According to r2SCAN meta-GGA, CsK3H3Br (space group Pmmm) has a heat of formation of -0.69 eV atom⁻¹.

At the OFR2 level, BaPt3Si2 (space group P6/mmm) shows a heat of formation of -0.79 eV atom⁻¹.